crystal  space group  system  functional  remark  result
B substituting for Si at the (113) twin boundary in C54 TiSi2  -  1.4 solute atoms per nm², with a the shortest axis and c the longest  r2SCAN + Landauer transport  this method missed its lab check on pure metals' clean boundaries; may not be converged  excess specific resistance relative to the clean boundary -0.050 fΩ m²; RA 1.62 fΩ m²; average electron reflection coefficient 49.4 %; G/A (Landauer) 0.3043 ×10¹⁵ S/m²
an O vacancy with 2 N in place of 2 O beside it near the interface of amorphous HfO2 on amorphous In2O3  -  2.4 Å into the amorphous In2O3 from interface 1  HISS  one site in one model; shallow levels aren't counted; a nearby site is lower; a lower state of another sort isn't counted; includes a wider rearrangement of the stack  equilibrium trap charge state with EF at Ev of a-In2O3 4 e; defect charge state with the Fermi level at the conduction band edge of amorphous In2O3 0.00 e
B-tantala  -  Ba_Ta  r2SCAN  the spin is unsure  unpaired-spin count for q = 0 1; unpaired-spin count for q = -1 0.0; unpaired-spin count for q = -3 0.0
one He atom on free-standing graphene with a divacancy whose 4 rim atoms are replaced by O  -  at the transition state for permeation  r2SCAN+rVV10  -  strain energy of the sheet 0.12 eV; net spin magnetic moment μs 0.00 μB
aqueous cleavage of the Si-Si bond of Si(SiH3)(PH2)(OH)-SiH3 (a cluster model of silicon with phosphorus) by HF2⁻  -  with 3 extra explicit water molecules and 1 M etchant, via an associative route  r2SCAN-D4/SMD//B3LYP-D4  this method missed its lab check  Gibbs energy change ΔG for forming the prereaction complex from the separated reactants at 25 °C 14.4 kJ/mol; Gibbs activation energy ΔG‡ of TS1 measured from the separate reactants (2 H transfers with formation of the Si-F bond, 25 °C) 43.6 kJ/mol; Gibbs energy of the addition intermediate at 25 °C measured from the isolated reactants 32.7 kJ/mol; ΔG(TS2) vs. separated reactants (Si–Si cleavage, 3 H transfers, 25 °C) 73.3 kJ/mol; Gibbs free energy change from the separated reactants to the product complex at 25 °C -86.5 kJ/mol
one Cr atom on free-standing monolayer 1H-WS2 with two neighbouring empty S columns  -  -  HSE06+rVV10 on r2SCAN+rVV10 geometries  the same calculation in r2SCAN+rVV10 missed its lab check  E_sheet + E_free atom − E_sheet+atom at the most stable site 2.94 eV; most favourable site energy, adatom on the perfect sheet taken as zero -2.11 eV
bare Mo(110) slab  -  (diisopropylamino)silane adsorbed on a full inhibitor layer of butanethiol (bound by BuSH → C4H9S* + ½ H2; 5.9 per nm²), A = 1.54 nm², P = 10 Pa  transition-state theory on rev-vdW-DF2//r2SCAN+rVV10  not checked against measurements; with estimated vibrations  log10 of the equilibrium site occupancy (fraction of sites) by the intact molecule at 250 °C, neglecting reactions -10.8
gas-phase ion-pair formation e⁻ + WOF4(OMe2) → WOF3(OMe2)⁺ + F⁻ + e⁻  -  -  r2SCAN-D4//ωB97X-D3(BJ)  not checked against measurements  thermochemical threshold at 0 K 9.23 eV
tetragonal dimolybdenum nitride  I4_1/amd, tetragonal  W_i  RPBE on r2SCAN geometries  not checked against measurements; the host's order may not be its lowest; the perfect host can distort, which makes this less sure; the ideal crystal is unstable in this method; a lower, rearranged form of the interstitial may be missing; it pushes an atom of Mo off its site  dissolution energy of W, referenced to bulk W 6.50 eV
otherwise H-covered Si0.25Ge0.75(001)-2×1  -  reaction SiHCl3(g) → SiHCl2* + Cl* (dissociative adsorption) at the two atoms of one dimer (bare Si and bare Si), 2.51 nm² cell  r2SCAN+rVV10  this method missed its lab check on barriers; one random arrangement of the alloy  activation barrier from the adsorbed state 0.23 eV; energy of the transition state above the separated reactants -0.16 eV; reverse activation barrier Ea(rev) 2.22 eV; effective energy barrier (largest climb from any state to any later state on the path) 0.23 eV
Si3Ge:Ga (P-4m2, [Ga] = 7.5×10²⁰ cm⁻³, 6.25% of Ge sites)  -  ordered alloy phase, periodic dopants in the neutral charge state, undoped r2SCAN lattice vectors, spin-orbit effects omitted  r2SCAN  the same calculation in HSE06 missed its lab check  optical (conductivity) effective mass of holes in the c direction (undoped host, RBA, same carrier density) 0.343 m0; optical effective mass perpendicular to the c axis of the undoped host in the rigid-band approximation at the same hole concentration 0.344 m0
gas-phase reaction Si(CH3)3(N(CH3)2) + Si(OH)(CH3)(OSiH3)2 → Si(CH3)(OSiH3)2(OSi(CH3)3) + HN(CH3)2  -  second reactant: a molecular model of a silanol beside a methyl; surface modeled: a low-k organosilicate  transition-state theory with Eckart tunneling on PW6B95-D3(BJ)//ωB97X-D3(BJ)  not checked against measurements; part of the path wasn't followed, so the barrier may be higher  log₁₀[k∞(100 °C)/(cm³ molec⁻¹ s⁻¹)] -21.7; log₁₀[k∞(200 °C)/(cm³ molec⁻¹ s⁻¹)] -20.9; log₁₀[k∞(300 °C)/(cm³ molec⁻¹ s⁻¹)] -20.3; log₁₀[k∞(400 °C)/(cm³ molec⁻¹ s⁻¹)] -19.9